Calculated properties

Compound & System & Method & Remark & ⁶⁹Ga isotropic hyperfine coupling [MHz] & ⁶⁹Ga anisotropic hyperfine parameter b (A∥ = a + 2b) [MHz] \\
\hline
α-gallium nitride & Ga vacancy paired with substitutional O on the N site, charge 0, spin 1, about Cs symmetry, nucleus: Ga with 4 N at 1.92 to 1.95 Å, 1.92 Å from the atom with the most spin, mean of 2 alike, the higher in isotropic coupling's size of 2 such & HSE06 & the ground state is unsure; the isotropic part lacks core polarization & -51.2 & 0.41 \\